With PET-OMat-S (machine-learned potential), we obtain for tetragonal SrCu$_4$Sn$_2$ (I4/mcm, No. 140) a volume of 18.9 Å³ per atom.
Calculations on Ni3Ir2PtCu9 (Cm) with PBEsol yield a volume of 12.0 Å³ per atom.
Calculations on TlNa2AgO2 (I4/mmm) with MS0 yield a volume of 16.7 Å³ per atom.
With rVV10, we obtain for orthorhombic CH$_4$N$_2$Se (Pmc2$_1$, No. 26) a volume of 11.8 Å³ per atom.